First-principles data

Crystal	Case	Functional	Remark	NQCC C_Q for ¹⁷O [MHz]
amorphous InGaZnO4 of low density (5.24 g/cm³)	O atom (bonded to 1 In, 1 Ga and 1 Zn at 1.85 to 2.21 Å), defect-free, quenched sample 1	HSE06 on r²SCAN geometries	such values missed their lab check; a learned potential made the glass	5.17